Computed values

crystal	case	theory	distance between Y and its 2 nearest O neighbours [angstrom]	Y–O bond-stretching stiffness for each of the 2 O atoms closest to Y [eV/Å²]	Y–O distance (3rd to 4th nearest O atoms) [angstrom]	Y–O stretching force constant for the 3rd to 4th nearest O atoms [eV/Å²]	distance from Y to each of its 5th through 6th closest O neighbors [angstrom]	Y–O stretching force constant for the 5th to 6th nearest O atoms [eV/Å²]
bixbyite In2O3	Y_{In}, In position of site symmetry C2, defect charge +2	DFT (PBEsol)	2.20	7.0	2.21	5.6	2.22	7.0